DFT results

We ran PBEsol on a neutral vacant Mo site in cubic AlMn2Mo (#225) (32-site supercell, all Δμ = 0 relative to the elemental phases) and found that its defect formation enthalpy ΔH_f is 3.19 eV.